compound & space group & case & theory & remark & result \\
\hline
Br in place of one Al atom in the top plane of the Al-terminated Al3Ti(110) surface & - & Br relaxes off the site & rev-vdW-DF2 & this method missed its lab check on pure metals & substitution energy (Br taken from gaseous HBr minus ½ H2, Al returned to solid Al) -0.64 eV; segregation energy (from the like site 5.4 Å deep, negative if this site is favored) -2.44 eV \\
amorphous InGaZnO4 of low density (5.53 g/cm³) & - & O atom (bonded to 2 Ga and 2 Zn at 1.88 to 2.23 Å), defect-free, quenched sample 2 & DFT (r2SCAN) & such values missed their lab check; a learned potential made the glass & quadrupole coupling C_Q of ¹⁷O 3.97 MHz; field-gradient asymmetry η 0.64 \\
reaction Ru(dmpd)* → Ru(CH3C(CH2)CHC(CH2)CH2)* + H* on Ru(10-15) & - & dmpd: 2,4-dimethylpentadienyl & harmonic transition-state theory on rev-vdW-DF2 & this method missed its lab check on barriers & log10 of the forward rate constant in s⁻¹ (200 °C) 7.6; log10 of the forward rate constant in s⁻¹ (300 °C) 8.5; log10 of the forward rate constant in s⁻¹ (400 °C) 9.1; log10 of the backward rate constant in s⁻¹ (300 °C, per site at unit coverages) 5.8 \\
the gas-phase dissociative ionization e⁻ + MnCl(CO) → Mn(CO)⁺ + Cl + 2 e⁻ & - & - & r2SCAN-D4//ωB97X-D3(BJ) & not checked against measurements & thermochemical threshold energy at 0 K 11.45 eV \\
zinc blende Al0.67Sc0.33N with Si on 12.5% of the cation sites and compensating vacancies on 4.17% of the cation sites & - & stress-free, one quasi-random Al24Sc16Si6N48 cell & r2SCAN+rVV10 & - & effective coordination number of N 3.5; mean bond length of N 1.910 Å \\
tetragonal LaIr2As2 & P4/nmm, #129 & r2SCAN structure & PBEsol + Boltzmann transport with a constant mean free path & the same calculation in r2SCAN missed its lab check & apparent carrier density from the size of the mean Hall coefficient at 295 K 2.80 ×10²² cm⁻³; Hall mobility at 295 K per nm of mean free path 1.15 cm²/(V s) \\
O dangling bond backed by a single Al near the interface of amorphous Al2O3 deposited on monolayer WSe2 & - & 1.0 Å into the amorphous Al2O3 from interface 2 & TASK & one site in one model; one charge is only metastable; a nearby site is lower; a lower state of another sort isn't counted; the defect moves or rebonds away from this site; not converged with the cell's size; the same calculation in HSE06 missed its lab check & transition level above valence band of monolayer WSe2 (+1/-1) -0.27 eV \\
a rearranged form of hydroxylated hexagonal La2O3(0001), with OH, after replacing 2.5 OH per nm² by Br & - & 1.20 nm² cell & HSE06//r2SCAN+rVV10 & a rebuilt layer, which a real surface needn't reach & highest occupied level of the slab's upper half (relative to vacuum) -6.68 eV; lowest unoccupied level of the slab's upper half (relative to vacuum) -1.40 eV \\
In2O3 in the amorphous state & - & O atom (neighbours In at 2.07 Å (which has 5 O), In at 2.08 Å (6 O), In at 2.10 Å (5 O); 2.94 Å from the defect) at an O vacancy (charge +2; the missing O was bonded to 3 In; nearest metals In at 2.4 Å, In at 2.6 Å, In at 2.8 Å, In at 3.8 Å and In at 3.9 Å) & HSE06 ΔSCF on r2SCAN geometries & not checked against measurements; a learned potential made the glass; without the cell's charged background, about 0.2 eV higher per unit of positive charge & core-level O 1s binding-energy shift (relative to its element's mean in the defect-free film) 0.06 eV \\
N–In pair (neutral atoms, isolated) & - & lowest electronic state found, spin-unrestricted & scalar-relativistic r2SCAN & - & expectation value of S² (0.45 Å apart) 0.00; expectation value of S² (0.5 Å apart) 0.00; expectation value of S² (0.6 Å apart) 0.00; expectation value of S² (0.7 Å apart) 0.00; expectation value of S² (0.8 Å apart) 0.00; expectation value of S² (0.9 Å apart) 0.00 \\
bare, unpassivated (001) surface of the C54 polymorph of TiSi2 & - & surface Si atom (bonded to 2 Si and 3 Ti, and to O of the adsorbate; 0.1 Å above the adsorbate-free surface's top heavy atom) beside adsorbed atomic O, coverage 0.64 per nm² & r2SCAN ΔSCF on r2SCAN+rVV10 geometries & its lab check passed, but had no case like this; the thin slab distorts; the surface is metastable, as it has a lower form & core-level Si 2p3/2 binding energy (from the Fermi level, calibrated to one measured line) 99.76 eV; core-level Si 2p3/2 binding-energy shift (relative to the substrate's own line) 0.79 eV; initial-state part of the Si 2p3/2 shift (relative to the substrate's own line) 0.69 eV; final-state (screening) part of the Si 2p3/2 shift (relative to the substrate's own line) 0.10 eV \\
amorphous multicomponent oxide with In, Ga and Zn cations in a mole ratio of 5:1:3 & - & 11 non-hydroxyl O atoms (those within 4 Å of the defect) at interstitial H (charge -1; as a hydroxyl; nearest metals Ga at 2.4 Å, In at 2.4 Å, In at 2.7 Å, Ga at 2.9 Å and In at 2.9 Å) & DFT (r2SCAN) & not checked against measurements; a learned potential made the glass; the structure isn't a minimum in HSE06; metals trap two of the electrons, and in HSE06 such forms are almost never as stable as charge +1; includes a lasting rearrangement of the glass; without the cell's charged background, about 0.2 eV higher per unit of positive charge & mean initial-state O 1s binding-energy shift (relative to the same atoms without the defect) -0.06 eV \\
a Si dangling bond (backed by two Si and one O) near the interface of HfO2/SiO2 on Si(001) & - & 0.6 Å into the Si from interface 1, the upper (001) face of Si against SiO2, total charge 0, reaction: Si-H + H2O → Si-OH + H2 & hybrid DFT (HSE06) & one path at one site in one model; the molecule starts bonded to another atom; not checked against measurements & forward barrier 3.34 eV \\
silicon-I & - & H_i–C_Si complex, charge +1, atom: Si with 1 C at 1.98 Å and 3 Si at 2.36 to 2.41 Å, 2.0 Å from the defect & r2SCAN ΔSCF & such values missed their lab check; one k-point can split like atoms by about 0.3 eV; the frozen core may make Si's shifts 10 to 20% too large & core-level Si 2p binding-energy shift (relative to the perfect crystal) 0.80 eV; initial-state part of the Si 2p shift (relative to the perfect crystal) 0.75 eV; final-state (screening) part of the Si 2p shift (relative to the perfect crystal) 0.05 eV \\
trigonal SrAl2Ge2 & P-3m1, #164 & r2SCAN structure & r2SCAN + Boltzmann transport with a constant mean free path & this method missed its lab check; its Fermi surface is small, so slight doping could change this greatly; it has a gap, or nearly one, in some functional, so may be no metal; the mean Hall coefficient's sign depends on the scattering that is assumed; the bands' parts of the mean Hall coefficient nearly cancel, so unequal scattering could change even its sign; so anisotropic that a polycrystal's value can lie far from the mean & ordinary weak-field Hall coefficient at 295 K (negative if electron-like) (field along a) -71.1 ×10⁻¹⁰ m³/C; ordinary weak-field Hall coefficient at 295 K (negative if electron-like) (field along c) -49.7 ×10⁻¹⁰ m³/C; ordinary weak-field Hall coefficient at 295 K (negative if electron-like) (averaged over directions) -64.0 ×10⁻¹⁰ m³/C \\
CsCl-type NiAl Σ3 (111)[1-10] symmetric tilt boundary with Cl replacing Ni & - & 3.52 solute atoms per nm² & LAK + Landauer transport & the same calculation in r2SCAN missed its lab check on pure metals' clean boundaries; the solute changed the boundary's structure; may not be converged & specific resistance added to the clean boundary's 1.45 fΩ m²; specific resistance 2.16 fΩ m²; mean electron reflection probability 70.0 %; Landauer conductance per area 0.3237 ×10¹⁵ S/m² \\
bare AlN (10-10) substrate & - & intact adsorbed acetylacetone (enol), coverage 1.08 per nm² & r2SCAN on r2SCAN+rVV10 geometries & at best metastable, as a reacted form is lower & shift of the vacuum level by the adsorbate (relative to the adsorbate-free surface) -0.65 eV \\
low quartz (silica) & - & Fe_Si center, net spin 5 μB at charge -1 and 4 μB at charge -2 & DD-r2SCAN & - & mass-weighted displacement ΔQ between the charge states (-1/-2) 2.35 amu^½ Å; largest displacement of an atom between the charge states (-1/-2) 0.20 Å \\
gas-phase dissociative electron attachment e⁻ + GeMe3(OAc) → GeMe2(OAc)⁻ + CH3 & - & - & r2SCAN-D4//ωB97X-D3(BJ) & not checked against measurements & thermochemical threshold energy at 0 K 1.37 eV \\
wz-AlN with O impurities on 6.25% of anion lattice sites, compensated by vacancies on 2.08% of cation lattice sites & - & stress-free, Al47N45O3 cell & DFT-PBEsol & the same calculation in r2SCAN+rVV10 missed its lab check & electromechanical coupling kt² 7.6 % \\
gaseous Ru(dmae)2 & - & name: bis(2-dimethylaminoethoxo)ruthenium & PBE0-D3(BJ)//ωB97X-D3(BJ) & not checked against measurements; a ground state's spin is unsure & vertical ionization energy 5.82 eV; adiabatic ionization energy 5.74 eV; adiabatic electron affinity 0.16 eV \\
gas-phase dissociative ionization e⁻ + Ti(NEt2) → Ti + NEt2⁺ (rearranged) + 2 e⁻ & - & - & PBE0-D3(BJ)//ωB97X-D3(BJ) & not checked against measurements; a ground state's spin is unsure & thermochemical threshold energy at 0 K 8.25 eV \\
(111) facet of MgO, hydroxylated to 13.1 bridging OH per nm² & - & C atom (bonded to 3 H and Al; one of 2 alike) of intact adsorbed AlMe2Cl, coverage 1.09 per nm² & r2SCAN on r2SCAN+rVV10 geometries & - & Bader charge of C (ground state) -0.71 e; Bader charge of C (with the core hole, counting its charge) -1.34 e; adsorbate's gain of Bader electrons with the core hole (which overstates the charge transfer) 0.08; range of the initial-state C 1s shifts over the like atoms (highest less lowest) 0.12 eV \\
gas-phase DEA channel Mg(SH)2 + e⁻ → Mg(SH)⁻ + SH & - & - & PBE0-D3(BJ)//ωB97X-D3(BJ) & not checked against measurements & thermochemical threshold energy at 0 K 2.08 eV \\